| crystal | case | method | remark | energy of the overall reaction per atom removed [eV] |
|---|---|---|---|---|
| (001)-oriented SnF₄ surface | reaction Sn* + 4 F* + 3 CH4(g) → Sn vacancy + SnF(CH3)3(g) + 3 HF(g) at a top Sn atom (originally bonded to 6 F), 1.65 nm² surface cell | RPBE//r²SCAN+rVV10 | r2SCAN+rVV10 missed its lab check on which materials etch | 3.48 |